Simulation summary

formula & case & method & remark & electric quadrupole coupling constant C_Q of the O-17 nucleus [MHz] \\
\hline
a-InGaZnO$_{4}$ at a low density of 5.24 g/cm³ & O atom (bonded to 2 In and 1 Ga; 2.86 Å from the defect) at an O vacancy holding one H (charge +1; as H on metal; the missing O was bonded to 2 In and 1 Ga; nearest metals In at 2.0 Å, Ga at 2.0 Å, In at 2.1 Å, Ga at 3.0 Å and In at 3.5 Å) & HSE06 on r²SCAN geometries & such values missed their lab check; a learned potential made the glass & 3.38 \\